Computed values

r2SCAN gives K2CdSiTe4 (space group I-42m) (remark: without LO-TO splitting) a highest optical phonon frequency at Γ of 342 cm⁻¹.
PBEsol gives In2Au4SbBi (space group Fmmm) (remark: doubtful) a density of states within about 0.2 eV of the Fermi energy of 0.460 states/eV per atom.